| Crystal | Symmetry | Case | Method | Result |
|---|---|---|---|---|
| Ni2AgCuIn8 | P422 | (110) surface, 13.9 Å film | HSE06 | theoretical band gap 0.0 eV |
| Fe2GaAl | Fm-3m | neutral Al-on-Ga antisite, 32-atom cell | LDA | density of states within about 0.4 eV of the Fermi level 1.169 states/eV per atom; spin polarisation near the Fermi level -49.34 %; net spin moment of the cell 10.22 μB; largest spin moment on one atom 0.802 μB |
| CaBa3 | P-6m2, hexagonal | - | LDA | density of states within about 0.2 eV of the Fermi level 1.609 states/eV per atom; mean Fermi velocity 1.797 10⁵ m/s |
| Fe3PtNi2 | P4/mmm | - | PBEsol | net moment 1.6 μB per atom |
| SnRaNa2Se4 | I-42m, tetragonal | - | r2SCAN | energy of formation -1.3 eV per atom |
| CuCo | R-3m, rhombohedral | - | PBEsol | density of states within about 0.4 eV of the Fermi level 0.719 states/eV per atom; spin polarisation near the Fermi level -51.33 %; largest spin moment on one atom 1.691 μB |
| AuMg2Ba | R3m, rhombohedral | substitutional Cd on the Au site (Cd_Au), 1 in 8 | r2SCAN | lattice constant a 4.837 Å; lattice constant c 18.22 Å; mean distance from the doped site to its 7 nearest neighbours 3.052 Å; change in volume per atom 1.290 % |
| Zn3NiZr2 | P6_3/mmc, hexagonal | (10-10) surface plane, 4.4 Å film | r2SCAN | mean distance to the nearest neighbour 2.633 Å; distance between the film's outermost nuclei 2.955 Å; shortest distance between two atoms 2.541 Å |